Calculated properties

| Compound | Space group | Method | Longitudinal wave speed c_L in a polycrystal [km/s] | Polycrystalline shear wave velocity [km/s] | θ_D from the mean sound velocity [K] |
|---|---|---|---|---|---|
| In4GaAlN6 | Cm | PET-OMAD-S (machine-learned potential) | 6.108 | 3.248 | 450.5 |